Simulation summary

## MoO2 [No. 225]
r2SCAN+U results
mean electron effective mass: 1.10 m_e

## Tb2ZrS5 [No. 62]
r2SCAN results
mean electron effective mass: 0.78 m_e

## BaCoNb2O8 [No. 2]
r2SCAN+U results
mean electron effective mass: 26.00 m_e

## KLiPbF6 [P-31c]
r2SCAN results
mean electron effective mass: 1.30 m_e